amorphous HfO2 surface with an OH density of 6.7 nm⁻², full inhibitor layer of (3-aminopropyl)triethoxysilane (bound by APTES + H* → SiC7H18NO2* + C2H6O), 1.19 nm² cell, 1.7 molecules per nm² by optB88-vdW//r²SCAN+rVV10 (remark: r2SCAN+rVV10 missed its lab check on layers' densities and losses; one patch of a glass that a learned potential made) -> average reaction energy per molecule -1.62 eV
bare (100) face of TiN, reaction Mo(CO)6 → Mo(CO)5* + CO* at a full inhibitor layer of butanal (bound by butanal → C4H7O* + ½ H2; 5.6 per nm²), 1.78 nm² cell by optB88-vdW//r²SCAN+rVV10 (remark: not checked against measurements) -> E(adsorbed products) − E(separated reactants) 1.27 eV